## threefold vacancy beside Sn in polar HfO2 at Δμ(O) = −2 eV
VASP (PBEsol, Makov-Payne) results
first-electron trap depth: 2.67 eV
optical ionization energy of the first trapped electron: 3.86 eV
effective correlation energy U_eff: -0.279 eV